Calculated properties

Within r²SCAN+rVV10, Ge(111) covered by SrY₂O₄(001) is found to have an interfacial work of separation of 1.34 J m-2, a minimum interfacial distance of 1.85 angstrom and an interfacial dipole of -1.39 eV. Within r²SCAN+rVV10, tetragonal GeO₂(100) covered by monoclinic Al₂O₃(100) is found to have an interfacial work of separation of 0.850 J m-2, a minimum interfacial distance of 1.79 angstrom and an interfacial dipole of -1.07 eV. BAs(110) covered by AlF₃(01-12) was studied in r²SCAN+rVV10, where its interfacial work of separation equals 0.680 J m-2, its minimum interfacial distance equals 1.52 angstrom and its interfacial dipole equals 0.592 eV. Within r²SCAN+rVV10, ZnSnSb₂(110) covered by KBr(110), fit 2 is found to have an interfacial work of separation of 0.441 J m-2, a minimum interfacial distance of 2.89 angstrom and an interfacial dipole of -1.45 eV. Nb₂O₅(100) covered by SnO₂(100), fit 3 was studied in r²SCAN+rVV10, where its interfacial work of separation equals 1.64 J m-2, its minimum interfacial distance equals 1.90 angstrom and its interfacial dipole equals -0.0820 eV. Within r²SCAN+rVV10, SrS(100) covered by Nb(100) (remark: this method failed a lab check: work of separation) is found to have an interfacial work of separation of 1.13 J m-2. Mg₃Sb₂(10-11) covered by BAs(110) was studied in r²SCAN+rVV10, where its interfacial work of separation equals 0.551 J m-2, its minimum interfacial distance equals 2.23 angstrom and its interfacial dipole equals 1.12 eV. NaH(100) covered by CaO(100), fit 2 was studied in r²SCAN+rVV10, where its interfacial work of separation equals 0.263 J m-2, its minimum interfacial distance equals 2.61 angstrom and its interfacial dipole equals 0.194 eV. Within r²SCAN+rVV10, Cu(111) covered by Os(0001) is found to have an interfacial work of separation of 4.36 J m-2, a minimum interfacial distance of 2.46 angstrom and a Φ(Os) − Φ(Cu) of 0.384 eV. Within r²SCAN+rVV10, CuBSe₂(101) covered by GeS(001), fit 2 is found to have an interfacial work of separation of 0.562 J m-2, a minimum interfacial distance of 2.26 angstrom and an interfacial dipole of -0.426 eV. ZnF₂(110) covered by AlF₃(10-14) was studied in r²SCAN+rVV10, where its interfacial work of separation equals 1.47 J m-2, its minimum interfacial distance equals 1.76 angstrom and its interfacial dipole equals 1.86 eV. Within r²SCAN+rVV10, SiGe(110) covered by CdCN₂(11-20) is found to have an interfacial work of separation of 1.52 J m-2, a minimum interfacial distance of 1.80 angstrom and an interfacial dipole of -1.56 eV. Within r²SCAN+rVV10, CaTiO₃(010) covered by NbPd₃(001) (remark: this method failed a lab check: work of separation) is found to have an interfacial work of separation of 2.65 J m-2. CaCl₂(010) covered by LiF(100) was studied in r²SCAN+rVV10, where its interfacial work of separation equals 0.175 J m-2, its minimum interfacial distance equals 2.36 angstrom and its interfacial dipole equals -1.99 eV. CaS(100) covered by Ir₂P(110), fit 2 was studied in r²SCAN+rVV10 (remark: this method failed a lab check: work of separation), where its interfacial work of separation equals 1.18 J m-2. cubic La₂O₃(110) covered by NaBr(110) was studied in r²SCAN+rVV10, where its interfacial work of separation equals 0.725 J m-2, its minimum interfacial distance equals 2.26 angstrom and its interfacial dipole equals 1.03 eV.